When Bi3AsSe3(010) surface in P21/m, no. 11 (slab thickness = 10.5 Å) is calculated with DFT-LDA, the ionization potential is 4.73 eV. When Cd5S2Se3 in Cm, no. 8 is calculated with DFT (PBEsol), the calculated band gap is 0.63 eV. We ran PET-OMat-S (machine-learned potential) on Fe6CoPt in P4/mmm, no. 123 and found that its shear modulus (Hill average) is 71.53 GPa, its Young's modulus (Hill average) is 187.6 GPa, its elastic constant C11 is 281.6 GPa, its elastic constant C12 is 68.81 GPa, its elastic constant C13 is 143.9 GPa and its elastic constant C33 is 217.9 GPa. We ran DFT (PBEsol) on Zr2TiAu(110) surface in P4/mmm, no. 123 (slab thickness = 6.6 Å) and found that its work function is 3.91 eV. When Bi substituting for Zr in a sheet of HfZrS2Se2 (16.7% Bi-doped) is calculated with DFT (PBEsol), the calculated widest gap near the Fermi level is 0.760 eV and the calculated gap between filled and empty levels is 0.000 eV. We ran r2SCAN+D3(BJ)-ATM on Bi substituting for Cd (next to 1 Se and 3 Te) in Cd2SeTe in P3m1 (1 in 16) (remark: doubtful: the moment doesn't fit the electron count, so bands are partly filled on this k-mesh) and found that its net spin moment of the cell is 0.778 μB and its largest spin moment on one atom is 0.268 μB. When Ge substituting for As (site 2 of 3) in Ga2AlAs3 in C2, no. 5 (1-in-24 replacement) is calculated with DFT (PBEsol) (remark: doubtful), the substitution energy is 1.24 eV. We ran DFT (r2SCAN) on Au substituting for Rh in Y2Ir3Rh in R-3m, no. 166 (1-in-4 replacement) and found that its density of states within about 0.4 eV of the Fermi level is 0.680 states/eV per atom. When BaSrCdPBi(100) surface in Cmc21, no. 36 (slab thickness = 9.2 Å) is calculated with rMS-RPBEl (remark: doubtful: it includes the strain energy of another functional's geometry), the surface energy is 0.54 J/m². We ran DFT (PBEsol) on the (11-20) surface of SrPdF6 in R-3m (14.5 Å film) and found that its calculated band gap is 1.72 eV. We ran LDA+U on BaNiO2 in P3121 and found that its mean electron effective mass is 0.62 electron masses. When CdIrAlSn in Cmc21, no. 36 is calculated with vdW-DF-C09 (remark: doubtful: it includes the strain energy of another functional's geometry), the energy of mixing from CdIrSn2 and CdIrAl2 in the Cmcm structure is -5.346 meV/atom. We ran r2SCAN+rVV10 on MgPt2Al(100) surface in I4/mmm, no. 139 (slab thickness = 4.1 Å) (remark: doubtful: it includes the strain energy of another functional's geometry) and found that its surface energy is 1.68 J/m². We ran HLE17 on BaSeS in Cmcm, no. 63 and found that its hole mass (harmonic mean over directions) is 0.905 m_e. When a neutral missing vanadium atom in SbVO4 in I41md, no. 109 (24 atoms per supercell) is calculated with PBEsol+U, the net spin moment of the cell is 3 μB and the largest spin moment on one atom is 1.091 μB. When silver tetrabromomercurate in I-42m, no. 121 is calculated with DFT (r2SCAN), the mean electron effective mass is 0.31 electron masses. We ran HISS on HfTi3N in Pmn21 and found that its density of states within about 0.4 eV of the Fermi level is 0.379 states/eV per atom. We ran WC on Pt3AuZn4(110) surface in P4/mmm, no. 123 (slab thickness = 8.1 Å) and found that its density of states within about 0.2 eV of the Fermi level is 0.370 states/eV per atom. When Ga8Al3(100) surface in C2/m, no. 12 (slab thickness = 12.8 Å) is calculated with DFT (r2SCAN) (remark: doubtful), the density of states within about 0.2 eV of the Fermi level is 0.321 states/eV per atom. We ran hybrid DFT (HSE06) on GaGeO3 in P-31m, no. 162 and found that its volume is 12.5 Å³ per atom. We ran DFT (r2SCAN) on the (10-10) surface of LuCuAl in P-62m (18.1 Å film) (remark: doubtful) and found that its density of states within about 0.2 eV of the Fermi level is 0.503 states/eV per atom. When BaPdCl4 in Pbcn is calculated with HISS, the calculated band gap is 4.02 eV. When a neutral Cu-on-Pd antisite (site 2 of 2) in Pd3Cu3Sn2 in Pmm2 (32-atom cell) is calculated with DFT (r2SCAN), the mean outward shift of the defect site's first shell of neighbours is -0.031 Å and the largest shift of a host atom is 0.100 Å. We ran hybrid DFT (HSE06) on Rb2SrSn2Se4(010) surface in C2/m, no. 12 (slab thickness = 6.3 Å) and found that its ionization potential is 4.83 eV.